LaYAgAl (space group F-43m)
functional: HSE06
remark: doubtful: it includes the strain energy of another functional's geometry
formation energy: -0.4 eV per atom

Ga3Co2FeZr3 (space group P-62m, hexagonal)
functional: MACE-MPA-0 (machine-learned potential)
volume: 16 Å³ per atom

CdSnBr2I2 (space group C2/m, monoclinic)
functional: HSE06
calculated band gap: 2.9 eV

Mo2VSe6 (space group Cm), sheet, 1 layer
functional: r²SCAN+rVV10
electron affinity: 5.3 eV

Fe2RbTe3 (space group C2221, orthorhombic), substitutional Mn on the Fe site (Mn_{Fe}), 1 out of 8
functional: PBEsol
substitution energy: -0.4 eV

Mg2Cd2S3Te (space group P3m1)
functional: PET-OMat-S (machine-learned potential)
shear modulus (Hill average): 15.59 GPa
Young's modulus (Hill average): 42.07 GPa
elastic constant C11: 66.75 GPa
elastic constant C12: 36.42 GPa
elastic constant C13: 35.16 GPa
elastic constant C33: 70.76 GPa

WMo3 (space group Fm-3m), Re substituting for Mo (next to 8 Mo), 1 in 24
functional: PBEsol+DMFT
largest lasting moment of a d shell in the paramagnet: 0.092 μB
largest instantaneous moment of a d shell: 1.746 μB

TlNO2(10-10) surface (space group P3121, trigonal), 15.9 Å thick layer
functional: r2SCAN
calculated smallest direct gap: 1.861 eV

Sn2ZnPdSr(1 0 0) surface (space group P4/nmm, tetragonal), 4.5 Å thick layer
functional: OFR2
remark: doubtful: it includes the strain energy of another functional's geometry
surface energy: 0.8 J/m²

MoTi2(0 0 1) surface (space group I4/mmm, tetragonal), 14.1 Å thick layer
functional: HSE06
remark: doubtful: it includes the strain energy of another functional's geometry
surface energy: 1.5 J/m²

SnLaMg (space group P63/mmc, hexagonal)
functional: LDA
density of states within about 0.4 eV of the Fermi level: 0.510 states/eV per atom

CuAsSe(1 0 0) surface (space group Pnma, orthorhombic), 5.8 Å thick layer
functional: PBEsol
surface energy: 0.4 J/m²